Computed values

When K₃MnS₄ [Fmm2] is calculated with DFT-PBE, the volume per atom is 28.7 Å3/atom.

When SnBrF₃ [P4/mbm] is calculated with r2SCAN+rVV10, the volume per atom is 20.4 Å3/atom.